According to HSE06@PBE, a sheet of Sb4SSeTe4 (Pm) (1 layer) (remark: doubtful) has an ionization potential of 5.66 eV.